DFT results

crystal  space group  theory  remark  result
Ca2PtCu4Ge3  P-4m2  r2SCAN meta-GGA  -  V_zz at the Ca nucleus 0.50 ×10²¹ V/m²; (V_xx − V_yy)/V_zz at the Ca site 0.66; Ca NQCC (absolute value) 0.494 MHz; highest ν_NQR(Ca) 0.101 MHz
C7H12N6  P-1  r2SCAN+rVV10  -  electron effective mass 8.00 m0
Ra4La2RuSbO12  R-3m  r2SCAN meta-GGA  -  minimum ruthenium–oxygen bond distance d_min 1.97 Å; minimum antimony–oxygen bond distance d_min 2.00 Å; minimum lanthanum–oxygen bond distance d_min 2.35 Å; minimum radium–oxygen bond distance d_min 3.05 Å
LaFeB  P4/nmm  r2SCAN+rVV10  -  mean La Bader volume 29.7 Å3; mean Fe Bader volume 10.9 Å3; mean B Bader volume 14.2 Å3
LuSb2O4Cl  P4/mmm  r2SCAN meta-GGA  -  shear modulus of elasticity 48.9 GPa; tensile modulus 124 GPa; lateral contraction ratio ν 0.26; crystallographic density D_x 7.01 g/cm^3; bulk modulus −V(∂P/∂V) 77.5 GPa; A^U 1.9
C38-type manganese aluminum germanide  -  r2SCAN meta-GGA  -  ε_1 at 633 nm 4.8; imaginary part of the relative permittivity at 633 nm 17
Ba2Ag2Ga3  C2/m  r2SCAN meta-GGA  metallic, and in good metals electrons carry most of the heat  Pugh's ductility index (B/G) 1.96; v_l 3.08 km s⁻¹; shear-wave speed c_s 1.70 km s⁻¹; mean sound velocity v_m 1.89 km s⁻¹; Debye temperature 190 K; minimum lattice thermal conductivity 0.41 W/mK
Mg2PdAl  P6_3/mmc  r2SCAN meta-GGA  -  N_4d(E_F) of Pd in states/(eV·Pd atom) 0.10; N_3p(E_F) of Al in states/(eV·Al atom) 0.64
NiAl2GeO6  R3  r2SCAN+U  -  compression modulus 238 GPa
Y3RhPd2In2Sn  Amm2  r2SCAN meta-GGA  -  elastic modulus c44 37.5 GPa; elastic modulus c55 43.5 GPa; elastic modulus c66 46.6 GPa
CdZnGe2As4  I-4  r2SCAN shifted to the HSE06 gap  -  calculated absorption edge offset above E_g 0.11 eV; photon energy at which the direct absorption coefficient reaches 10 μm⁻¹ 1.87 eV; absorption coefficient at 589 nm from direct transitions 24 per μm; theoretical maximum power conversion efficiency of a 0.5 μm thick solar cell from direct absorption 21.4 %
ScNbW4  F-43m  r2SCAN meta-GGA  -  volume per atom 17.8 Å^3/atom
Sr2Sn(OH)8  P2_1/c  r2SCAN shifted to the HSE06 gap  -  n_b(589 nm) 1.65; index of refraction at 589 nm for light polarized 28° from the c-axis 1.65; n(589 nm) at 51° from the a axis 1.66
KCuHgCl5  C2/c  r2SCAN+U+rVV10  -  mean K Bader volume 21.4 Å3; mean Cu Bader volume 13.6 Å3; mean Hg Bader volume 20.1 Å3; mean Cl Bader volume 31.1 Å3
Ni5Sn  Cmmm  r2SCAN meta-GGA  metallic, and in good metals electrons carry most of the heat  Pugh's ductility index (B/G) 2.42; v_l 5.52 km s⁻¹; shear-wave speed c_s 2.85 km s⁻¹; mean sound velocity v_m 3.19 km s⁻¹; Debye temperature 416 K; minimum lattice thermal conductivity 1.2 W/mK
Mg2Ga2Se4S  P-3m1  r2SCAN+rVV10  -  average partial charge on magnesium by Bader partitioning 1.69 e; average partial charge on gallium by Bader partitioning 1.08 e; average partial charge on selenium by Bader partitioning -0.97 e; average partial charge on sulfur by Bader partitioning -1.68 e
RuZn5  Cmmm  r2SCAN meta-GGA  -  volume per atom 13.7 Å^3/atom
ordered LaMg1.5Zn0.5  R-3m  r2SCAN meta-GGA  -  E_form -0.19 eV atom⁻¹
C10H18MgN12O6  P-1  r2SCAN+rVV10  -  hole eff. mass (14° from [1−11]) 4.2 m0; hole eff. mass (9° from [110]) 9.1 m0; hole eff. mass (3° from [10−1]) 17 m0
Y3TiBi5  P63/mcm  r2SCAN+rVV10  -  Y 4d electron count per atom (filled states) 2.1; Ti 3d electron count per atom (filled states) 2.9; occupied Ti 3d band center relative to the Fermi level -1.77 eV; Bi 6s electron count per atom (filled states) 1.7; occupied Bi 6s band center relative to the Fermi level -11.18 eV; Bi 6p electron count per atom (filled states) 3.6
AgGa2Se4  I-4  r2SCAN+rVV10  -  V_zz at the Ag nucleus 2.05 ×10²¹ V/m²; (V_xx − V_yy)/V_zz at the Ag site 0.00; V_zz at the Se nucleus -12.6 ×10²¹ V/m²; (V_xx − V_yy)/V_zz at the Se site 0.99
PdTcF6  R-3  r2SCAN meta-GGA  -  Pd 4d electron count per atom (filled states) 8.3; centre of gravity of the occupied Pd 4d states with respect to the top of the valence band -1.87 eV; Tc 4d electron count per atom (filled states) 4.5; centre of gravity of the occupied Tc 4d states with respect to the top of the valence band -3.40 eV; F 2p electron count per atom (filled states) 5.6; centre of gravity of the occupied F 2p states with respect to the top of the valence band -4.46 eV
Ba2Rh2Ir3B4  Fmmm  r2SCAN meta-GGA  -  E_form -0.56 eV atom⁻¹
Fe2AlSi  P4/mmm  r2SCAN meta-GGA  -  imaginary dielectric function ε_2 (interband only) at 3 eV 13; imaginary dielectric function ε_2 (interband only) at 5 eV 6.1